DFT results

AlP (F-43m) with Ge on 1.56% of the P sites (3.8×10²⁰ cm⁻³), periodic array of neutral dopants, at the undoped r2SCAN lattice, site symmetry 3m, no spin-orbit coupling
functional: r²SCAN
remark: not checked against measurements; another form is close in energy, and other methods may prefer it; the valence band edge is ill-defined
theoretical centroid of the second-lowest minority-spin impurity band in the band gap, measured from the valence band maximum: 0.62 eV
theoretical lower edge of the second-lowest minority-spin impurity band in the band gap relative to the VBM: 0.49 eV
theoretical maximum energy of the second-lowest minority-spin in-gap impurity band above the VBM: 0.76 eV
occupation fraction of the 2nd-lowest minority-spin gap-state band: 0.0 %
fraction on Ge of the second-lowest minority-spin impurity band in the band gap: 35 %
2nd-lowest minority-spin in-gap IB weight on Ge's neighbors: 17 %

amorphous multicomponent oxide with In, Ga and Zn cations in a mole ratio of 2:3:1, In atom (bonded to 5 O; 3.96 Å from the defect) at an O vacancy holding one H (charge +1; as H on metal; the missing O was bonded to 3 In and 1 Ga; nearest metals In at 2.3 Å, In at 2.4 Å, Ga at 2.4 Å, In at 2.5 Å and Ga at 2.8 Å)
functional: LAK on r2SCAN geometries
remark: such values missed their lab check, which had only other elements; a learned potential made the glass
¹¹⁵In quadrupole coupling C_Q (eQV_zz/h): 186 MHz

Al vacancy in the interfacial region of pseudomorphic Al₀.₂₅Ga₀.₇₅N on GaN(0001), 6.1 Å into Al₀.₂₅Ga₀.₇₅N from interface 2, the N-polarity (0001̄) surface of GaN adjoining Al₀.₂₅Ga₀.₇₅N, 4 N first neighbours
functional: HSE
remark: one site in one model; one charge is only metastable; the defect moves or rebonds away from this site; this method missed its lab check
defect transition level (+4/+3) above EV of GaN: -0.04 eV
CTL (+4/+3) depth below the GaN CBM: 3.25 eV
defect transition level (+4/+3) above EV of Al₀.₂₅Ga₀.₇₅N: 0.23 eV
CTL (+4/+3) depth below the Al₀.₂₅Ga₀.₇₅N CBM: 3.49 eV

PtAl₂ (space group Fm3̄m, #225), vacancy-mediated Fe diffusion, substitutional on the Al site, paired with V_Al
functional: optB86b-vdW on r2SCAN geometries
remark: the same calculation in r2SCAN missed its lab check
Ea for diffusion at constant cv: 0.90 eV

OH-terminated amorphous InGaZnO₄ (6.9 OH nm⁻²), band of the Si-N stretch of NH bonded to C and Si (mixed with the rock of SiH2 bonded to N and O; one mode per cell) at the reacting site before the step O-H* + O-SiH2(NHtBu)* → (O)2SiH2* + tBuNH2 (earlier: SiH2(NHtBu)2 binds at O-H and loses NHtBu as tBuNH2), supercell cross-section 1.2 nm²
functional: GGA-PBEsol
remark: not checked against measurements; one small patch, and a learned potential made the glass; rough, from few k-points
total in-plane IR intensity per cell (both components added): 4.9 km/mol

aqueous cleavage of the Ge-Si bond of GeH2-Si on an edge of a ten-atom cage cut from silicon and capped with H, as on a (100) face, with Si elsewhere (a cluster model of SiGe) by OH⁻, 3 additional explicit water molecules, 1 M etchant, direct pathway without adduct formation
functional: ωB97M-V/SMD//B3LYP-D4
remark: this method missed its lab check; the change with temperature is unreliable; ωB97M-V's barriers for Ge and SiGe are far above those from measured etch rates
free energy of activation ΔG_act (80 °C, max. rise from reactants or any prior minimum): 127.0 kJ/mol
common logarithm of the transition-state theory (TST) rate per bond per second in 1 molar etchant at 80 °C: -5.9

Cl on O's site in amorphous In-Ga-Zn oxide (In:Ga:Zn = 2:1:2), at an O site originally bonded to Zn at 1.88 Å, Ga at 2.07 Å, In at 2.16 Å, In at 2.34 Å
functional: DD-PBE0
remark: a learned potential made the glass; not checked against measurements; one site in one model; includes a lasting rearrangement of the glass
reaction energy Er for occupying the vacant O site from ½Cl₂ (charge state going from 0 to +1, electron chemical potential at the CBM, negative if downhill): -1.53 eV

zinc-blende-type AlN alloyed with Ga and La at cation fractions of 12.5% and 12.5%, respectively, σ = 0, single SQS configuration, Al₃₆Ga₆La₆N₄₈
functional: r2SCAN+rVV10
cell volume per cation: 23.15 Å³

one-layer AlGaSSe₂ sheet isostructural with α-In₂Se₃, atomic layers Se-Al-S-Ga-Se counted from the bottom, AbCaB phase, octahedral–octahedral, middle anion central, independently optimized lattice, zero at the polar form with the fourfold cation beneath
functional: r²SCAN
remark: not checked against measurements; the polar form is unstable
energy relative to the polar phase: 363.27 meV per 5-atom cell

elementary step N₂H₄* → NH₂NH* + H* on NH-covered Ru(101̄5) with 8.9 preadsorbed NH per nm², cell cross-section 1.35 nm^2
functional: RPBE//rev-vdW-DF2
remark: any barrier to entering the layer is left out
ETS − E(gas-phase reactant): 1.04 eV

a-InZnO (In:Zn = 1:2), O atom (bonded to 1 In and 2 Zn at 1.92 to 2.15 Å), sample 7, generated by quenching, no defect introduced
functional: r2SCAN with semicore states
remark: such values missed their lab check; a learned potential made the glass
¹⁷O quadrupolar coupling constant C_Q: 4.47 MHz

the gas-phase abstraction Ir(MeCp)(chd) + O → Ir(cyclo[CH2CHCHCHCHCH])(MeCp) + OH, chd: 1,3-cyclohexadiene
functional: ωB97X-D3(BJ)
d(C-H) for the reacting bond of reactant 1: 1.11 Å
first-reactant Mayer bond order for the C–H bond that undergoes reaction: 0.93
Hirshfeld partial charge on the Ir atom of the first reactant: 0.15 e
q_Hirshfeld(C) at the reaction site in the first reactant: -0.08 e

ferroelectric SrBi₂Ta₂O₉, B incorporated on the O sublattice, Wyckoff 8b site, 1-fold coordinated by Ta, mean neighbour distance 1.89 Å
functional: r2SCAN with HSE06 band edges
remark: a charge may not be stable; an unsure finite-size correction; the host's gap is unsure
(+5/-3) transition level above the valence band: 3.55 eV
(+5/-3) transition level below the conduction band: 0.22 eV

Cr-segregated Mo(110)/3C-SiC(111) coincidence interface, Si-terminated, substitutional solute on the Mo sublattice at 1.0 Å from the interfacial plane, 0.84 nm² per solute, 6:5 supercell matching, rotation 19.5°, in-plane strain in SiC of 2.3% and 0.2%
functional: r²SCAN
remark: not checked against measurements; an idealized interface, with no sites tried inside the SiC
segregation energy relative to a substitutional site in bulk Mo (negative = favorable segregation): -0.16 eV

clean Mo(110) surface, band of the antisymmetric C-H stretch of CH3 bonded to Si (2 modes per cell) at the reacting site after the step SiMe3(NMe2) → SiMe3* + NMe2*, supercell cross-section 1.1 nm²
functional: r2SCAN+rVV10
remark: not checked against measurements; the product may have lower forms
IR intensity per cell with the field normal to the surface: 4.7 km/mol

La atom dissolved interstitially in amorphous Zn₂SiO₄, Fermi energy at midgap
functional: r2SCAN+rVV10 on r2SCAN geometries
remark: not checked against measurements; a learned potential made the glass
energetically favoured charge state: 3 e